{"formula": "tetragonal CrW₄V₅(110) surface", "sg": "P4/mmm, No. 123", "case": "4.3 Å film", "xc": "PET-OMat-S (machine-learned potential)", "surface energy [J/m²]": 2.8}
{"formula": "cubic Al₁₂V(001) surface", "sg": "Im-3, No. 204", "case": "3.8 Å film", "xc": "PBEsol+DMFT", "largest paramagnetic-state d-shell local moment at long times [μ_B]": 2.921, "maximum instantaneous local moment of a d shell [μ_B]": 3.224}
{"formula": "cubic Al₁₆Rh₇Ti₆", "sg": "Fm-3m, No. 225", "case": "Va_{Al} (q = 0) defect (9-fold site), 29-atom cell", "xc": "r2SCAN meta-GGA", "average nearest-neighbor outward relaxation at the defect site [angstrom]": -0.023, "largest displacement magnitude among host-lattice atoms [angstrom]": 0.126}
{"formula": "Fe3Co2Ni5", "sg": "P2/m", "xc": "DFT (PBEsol)", "DOS near EF (about ±0.4 eV) [states/eV per atom]": 0.926, "degree of spin polarisation around EF [%]": -54.38, "largest local spin magnetic moment μ_spin [μ_B]": 2.596}
{"formula": "tetragonal ZnCu₂Au", "sg": "P4/mmm, No. 123", "case": "Au_{Cu} (q = 0) defect, 32-atom cell, from the pure elements", "xc": "r2SCAN+SOC", "E_form [eV]": 0.1}
{"formula": "tetragonal Cu₂Pd(001) surface", "sg": "I4/mmm, No. 139", "case": "17.8 Å film", "xc": "DFT (PBEsol)", "DOS near EF (about ±0.2 eV) [states/eV per atom]": 0.318}
{"formula": "monoclinic CoFe₅", "sg": "P2/m, No. 10", "xc": "MACE-MPA-0 (machine-learned potential)", "cell volume per atom [Å³ per atom]": 12}
{"formula": "tetragonal NiPd₂Pt₂Fe₅", "sg": "P4mm, No. 99", "xc": "r2SCAN meta-GGA", "K0 [GPa]": 194}
{"formula": "Mg4CuGa", "sg": "C2/c", "xc": "HSE06 hybrid DFT", "DOS near EF (about ±0.4 eV) [states/eV per atom]": 0.336}
{"formula": "InGaTe3", "sg": "C2", "case": "(100) surface, 6.4 Å film", "xc": "HSE06 hybrid DFT", "VBM depth below vacuum [eV]": 5.8}
{"formula": "orthorhombic GaFe₄W₃", "sg": "Pmmm, No. 47", "xc": "r2SCAN meta-GGA", "DOS near EF (about ±0.4 eV) [states/eV per atom]": 0.779, "degree of spin polarisation around EF [%]": 6.42, "Hill shear modulus [GPa]": 75.56, "E_VRH [GPa]": 201.4, "largest local spin magnetic moment μ_spin [μ_B]": 2.371, "isotropic Poisson ratio (VRH)": 0.333}
{"formula": "orthorhombic RuMgAs", "sg": "Pnma, No. 62", "case": "Asᵢ (q = 0) defect, 24-atom cell", "xc": "DFT (PBEsol)", "DOS near EF (about ±0.4 eV) [states/eV per atom]": 0.374}